r2SCAN+rVV10, against HSE06's band edges gives interstitial H (H(i)) in Ag2HgSiTe2Se2 in C2 a defect's deepest level, from the nearer band edge of 0.42 eV, a defect's donor level, below the conduction-band bottom of 0.42 eV, a defect's acceptor level, above the valence-band top of 0.59 eV and a formation energy of interstitial H⁺ at the valence-band top of 0.83 eV.